Computed values

Mn₁₃Al₄Sb₂Si₂O₂₈ [C2/m, #12] / r2SCAN+U / field gradient Vzz (Al): 1.67 ×10²¹ V/m² / field gradient's asymmetry (Al): 0.34 / quadrupole coupling size (Al): 5.92 MHz / highest NQR line (Al): 1.74 MHz / field gradient Vzz (Sb): -5.95 ×10²¹ V/m² / field gradient's asymmetry (Sb): 0.55